Simulation summary

When the (10-10) surface plane of L11 PtCu (film thickness 5.5 Å) is calculated with PET-OMat-S (machine-learned potential), the surface energy is 1.82 J/m².
We ran GGA-PBE on the (001) surface plane of distrontium cuprate (Sr2CuO3) (#71) (film thickness 19.0 Å) and found that its average nearest-neighbor distance ⟨dNN⟩ is 2.151 Å, its film thickness measured between the outermost atomic centers is 16.57 Å and its minimum atomic pair distance r_min is 1.945 Å.